Calculated properties

* Ba1 In5 Y4 (P4/mmm, No. 123): r2SCAN meta-GGA maximum ρλ over the transport axes 72.8 ×10⁻¹⁶ Ω m²
* Rb2 Te4 U1 (I4/mmm, No. 139): r2SCAN+rVV10 N(EF) 0.24 per eV per atom
* In1 O6 Sb1 Sr2 (C2/m, No. 12): r2SCAN meta-GGA effective mass of holes in the b direction 1.5 m₀, hole effective mass at 2° from the c axis 1.9 m₀, effective hole mass along a direction tilted 2° from the normal to the b–c plane 3.2 m₀
* Br6 Cs3 Hg1 (Cmc2_1, No. 36): r2SCAN+rVV10 ⟨q_Bader⟩(Cs) 0.85 e, ⟨q_Bader⟩(Hg) 0.64 e, ⟨q_Bader⟩(Br) -0.53 e